Calculated properties

amorphous Ta₂O₅ surface bearing 4.7 OH groups per nm², reaction O-HfCl3* + H2O → O-HfCl2(OH)* + HCl (co-reactant's ligand exchange; following O-H* + HfCl4 → O-HfCl3* + HCl; the grafted Hf is bonded to two O and one OH of the surface), 1.27 nm² cell by rev-vdW-DF2//r2SCAN+rVV10 (remark: r2SCAN+rVV10 missed its lab check on barriers; a lower path may exist; one patch of a glass that a learned potential made; other bonds change too; the barrier may be largely the molecule's release from another site) => activation barrier from the adsorbed state 0.73 eV, ETS − E(separated reactants) -0.07 eV, reverse activation barrier with an intermediate as starting state 0.68 eV, energetic span of the reaction path, desorption included (largest rise from any state to a later one) 1.10 eV
amorphous indium zinc oxide with an atomic In:Zn ratio of 1:3, O atom (bonded to 1 In and 3 Zn at 1.97 to 2.16 Å) (the lower in coupling of 2 such), defect-free, quenched sample 3 by LAK on r2SCAN geometries (remark: such values missed their lab check; a learned potential made the glass) => oxygen-17 quadrupolar coupling C_Q -2.31 MHz
the reaction CH3C(C)CH3* → CH3C(C)CH2* + H* on Mo(110) by optB88-vdW//rev-vdW-DF2 (remark: not checked against measurements) => reaction energy with each species adsorbed separately -0.59 eV
BN (space group F4̄3m), sodium at an interstitial site, charge +1, no free-carrier scattering, 1e20 defects/cm³ by r2SCAN + T-matrix and Boltzmann transport (remark: this method missed its lab check on dopants that give free carriers; the defect's scattering is probably a little low) => mode-averaged phonon-defect scattering rate at ν = 3 THz 0.78 ns⁻¹, mode-averaged phonon-defect scattering rate at ν = 4 THz 2.8 ns⁻¹, mode-averaged phonon-defect scattering rate at ν = 6 THz 21 ns⁻¹, mode-averaged phonon-defect scattering rate at ν = 8 THz 120 ns⁻¹, mode-averaged phonon-defect scattering rate at ν = 12 THz 290 ns⁻¹, mode-averaged phonon-defect scattering rate at ν = 16 THz 190 ns⁻¹
amorphous InGaZnO4 of low density (5.24 g/cm³), O atom (neighbours Zn at 1.92 Å (which has 4 O), Ga at 1.92 Å (4 O), Ga at 1.94 Å (4 O), Zn at 2.40 Å (4 O); 2.75 Å from the defect) at an O vacancy holding one H (charge +1; as H on metal; the missing O was bonded to 2 In and 2 Zn; nearest metals In at 2.0 Å, Zn at 2.2 Å, In at 2.2 Å, Zn at 2.3 Å and Ga at 3.4 Å) by HSE06 on r2SCAN geometries (remark: such values missed their lab check; a learned potential made the glass) => oxygen-17 quadrupolar coupling C_Q 3.82 MHz, ηQ 0.12
Si(100) (2×1) reconstructed surface with every dimer atom capped by one Cl, reaction GeH4 → GeH3* + H* (opening one of the surface's Si-Si bonds), 1.18 nm² cell, gas at 10 Pa by transition-state theory on ωB97M-V//r2SCAN+rVV10 (remark: r2SCAN+rVV10 missed its lab check on sticking probabilities; an approximate top, which may be no true saddle; the product can fall back, so it assumes a further step that takes 1 s) => log₁₀ of the net reaction rate per surface site (s⁻¹) at 150 °C, side reactions ignored -24.4, log₁₀ of the net reaction rate per surface site (s⁻¹) at 250 °C, side reactions ignored -19.3, log₁₀ of the net reaction rate per surface site (s⁻¹) at 350 °C, side reactions ignored -15.8, log₁₀ of the net reaction rate per surface site (s⁻¹) at 450 °C, side reactions ignored -13.9
Cp adsorbed on Si-terminated CoSi2(111) by r2SCAN+rVV10//rev-vdW-DF2 (remark: the same calculation in rev-vdW-DF2 missed its lab check) => formation energy ΔEf with respect to gaseous CH₄ and H₂ 5.90 eV
gaseous B(OiPr)2, name: diisopropoxoboron by ωB97M-V//ωB97X-D3(BJ) => B(2s) character of the hole left by vertical ionisation 34 %, B(2p) character of the hole left by vertical ionisation 33 %, O(2p) character of the hole left by vertical ionisation 20 %, fraction of the orbital vacated by vertical ionization not spanned by the occupied free-atom shells 9 %, √⟨r²⟩ of the orbital emptied upon vertical ionization 1.5 Å
4H-SiC (P63mc) with Al on 0.781% of the Si sites (3.8×10²⁰ cm⁻³), periodic array of neutral dopants, site beside 4 C (hexagonal), at the undoped r2SCAN lattice, site symmetry 3m, no spin-orbit coupling by LAK on r2SCAN geometries (remark: not checked against measurements; another form is close in energy, and other methods may prefer it) => E_VBM − EF (pristine host, rigid bands, equal hole concentration) 0.087 eV, D(EF) for rigid bands of the pure host at matched hole density 6.7e+21 per eV per cm³
isolated neutral C–Os atom pair, lowest electronic state found, head-on collision, by centre-of-mass energy by scalar-relativistic CCSD(T) (remark: not checked against measurements) => apsis of the collision at 1000 eV 0.4424 Å, apsis of the collision at 3000 eV 0.2949 Å
clean NiO(100) surface, etch step *Ni + *OH + HCl(g) → *Ni-Cl + H2O(g) (HCl turning OH into H2O; once the site has reacted with 1 HCl), 1.38 nm² cell by ωB97M-V//r2SCAN+rVV10 (remark: not checked against measurements; no Hubbard U; other bonds change too) => overall reaction energy at the most favorable site found, separated reactants to separated products 0.12 eV
dissociative (e, 2e) ionization of an isolated (AlBr₃)2 cluster into AlBr₃⁺ and AlBr₃ by PBE0-D3(BJ)//ωB97X-D3(BJ) (remark: not checked against measurements) => thermodynamic threshold (T = 0 K) 11.58 eV
Ru (space group P6₃/mmc), randomly distributed O interstitials, 3.1 per 100 lattice sites by r2SCAN on PBEsol geometries => electronic density of states at the Fermi energy, N(EF) 0.78 states/(eV atom)
AlN(0001), with NH2 on three in four of the top Al atoms and NH3 on the rest, reaction N-H* + MoCl5 → N-MoCl4* + HCl, 1.00 nm² cell by r2SCAN+rVV10 (remark: not checked against measurements; other bonds change too; the polar slab has an unscreened field) => adsorbed-product state energy with respect to the isolated reactants -2.22 eV, energy of the separated products relative to the separated reactants -1.78 eV, byproduct desorption energy, E_des 0.43 eV
the gas-phase reaction CoCp2 + SiH(NH2)3 → CoHCp + Si(NH2)3(cyclo[CHCHCHCHCH]), second reactant: a molecular model of a hydride on nitride; surface modeled: silicon nitride by ωB97M-V//ωB97X-D3(BJ) (remark: not checked against measurements; the saddle lies below the separated products; another of the model's groups binds in the highest saddle, which may lie too low) => ΔH‡(298 K) relative to separated reactants on the doublet surface 111.5 kJ/mol
ordered Sc₀.₁₂₅Al₀.₈₇₅N (space group Cm), titanium at an interstitial site, an ordered alloy by DD-RSH-CAM (remark: a lower state may be missing; this method missed its lab check on levels) => ZPL of the conduction-band-to-defect transition (initial charge state +3) 3.20 eV, Franck-Condon shift dFC for capture of an electron by a center of charge +3 0.87 eV, average vibrational quantum for electron capture by a centre of charge +3 85 meV, lower bound on the Huang–Rhys factor S for electron capture in charge state +3 10.3, classical barrier for nonradiative electron capture in the +3 charge state 1.55 eV, free-to-bound emission peak (radiative electron capture, initial q = +3) 2.32 eV
lone zinc atom on a free-standing one-layer GaSe membrane with one missing Se atom in the top face by HSE06+rVV10 on r2SCAN+rVV10 geometries (remark: the same calculation in r2SCAN+rVV10 missed its lab check; may not be converged; a lower state that displaces an atom of the sheet isn't counted) => maximum binding energy over all sites, relative to the free atom (positive = bound) 1.17 eV, ΔE at the most stable site, relative to an adatom on the defect-free sheet -1.01 eV
gaseous WCl5(SMe)⁻, doublet, anion of: pentachloro(methanethiolato)tungsten by ωB97X-D3(BJ) => ∠(Cl–W–S)_max 177 degrees
the reaction CF3* → CF2* + F* on Cu(111) by RPBE//rev-vdW-DF2 => activation energy (Ea) relative to the adsorbed reactant state 0.64 eV
monoclinic HfO₂, cobalt at an interstitial site, net spin 1 μB at charge +2 and 2 μB at charge +1 by HSE06 (remark: a lower electronic state was found; such energies were too low in their lab check) => vertical transition energy for radiative electron capture, initial charge state +2 1.35 eV, E_opt (vertical), electron photoionization to the conduction band from charge +1 3.99 eV
gaseous SiCl3OCH(CH3)2, 10 Pa in 100 Pa of N2 by unimolecular rate theory on PBE0-D3(BJ) (remark: the same calculation in ωB97M-V missed its lab check on main-group rates) => log10(k_tot/s⁻¹) for one-step unimolecular decomposition at 100 °C -16.8, log10(k_tot/s⁻¹) for one-step unimolecular decomposition at 200 °C -10.3, log10(k_tot/s⁻¹) for one-step unimolecular decomposition at 300 °C -6.0, log10(k_tot/s⁻¹) for one-step unimolecular decomposition at 400 °C -3.0, temperature needed for one-step unimolecular decomposition at a total rate of 0.01 s⁻¹ 445 °C
isolated neutral He–Bi atom pair, lowest electronic state found, relative to the separate atoms by scalar-relativistic Hartree-Fock (remark: not checked against measurements) => interaction energy ΔE_int at 0.35 Å 781.2 eV, interaction energy ΔE_int at 0.4 Å 555.6 eV, interaction energy ΔE_int at 0.45 Å 404.7 eV, interaction energy ΔE_int at 0.5 Å 301.6 eV
Ga,V-codoped polar orthorhombic Hf₀.₅Zr₀.₅O₂ (Pca2₁) with 9.38% Ga and 9.38% V on the cation sites, stress-free, one quasi-random Hf13Zr13Ga3V3O64 cell, single domain, axis 1 the long one and 3 along the polarization as counted from fluorite by LDA (remark: not checked against measurements) => elastic modulus C11 310 GPa, elastic modulus C22 361 GPa, elastic modulus C33 356 GPa, elastic modulus C23 127 GPa, elastic modulus C13 104 GPa, elastic modulus C12 138 GPa
the gas-phase dissociative ionization e⁻ + Rh(EtCp)(cod) → Rh(cod) + EtCp⁺ + 2 e⁻, cod: 1,5-cyclooctadiene by PBE0-D3(BJ)//ωB97X-D3(BJ) (remark: not checked against measurements; a ground state's spin is unsure) => thermodynamic threshold (T = 0 K) 11.69 eV